Computed values

EV93 gives the (110) surface of YScRhPt (P4mm, No. 99) (film thickness 4.7 Å) a calculated bandgap of 0.0 eV.